* alpha-cristobalite SiO2 (101) surface carrying 4.9 × 10¹⁴ single silanols/cm², band of the O-H stretch of weakly hydrogen-bonded OH bonded to Si (the higher in wavenumber of 2 such; 2 modes per cell) at the reacting site before the step Ru(chd)(CO)3 → Ru(chd)(CO)2* + CO (chd = 1,3-cyclohexadiene), cell area 1.6 nm²: PBEsol (remark: not checked against measurements; rough, from few k-points) infrared intensity (per cell, summed over both in-plane directions) 810 km/mol